| formula | functional | remark | adatom adsorption energy, E_ads = E(slab+atom) − E(slab) − E(atom) [eV] |
|---|---|---|---|
| a single Ru adatom on Cu(111) with Ge in a quarter of its top layer | r2SCAN+rVV10 | this method missed its lab check on metal adatoms; functionals disagree on its spin; the added element's arrangement is assumed | -3.421 |
| isolated Ir adatom on Ru(0001) | r2SCAN+rVV10 | this method missed its lab check on metal adatoms | -6.135 |